DFT results

* W2SeTe3 (P-6m2), P3m1 order with 0% unlike pairs: r2SCAN+rVV10 (remark: doubtful: it includes the strain energy of another functional's geometry) energy difference ΔE with respect to the P3m1 arrangement having 7% dissimilar-atom pairs 2.129 meV per atom